DFT results

Ag4Au8Si (Pmm2) / DFT-HSE06 / calculated E_gap: 0.0 eV
ScHf2Si2 (P4/mbm) / DFT-r2SCAN / calculated E_gap: 0.0 eV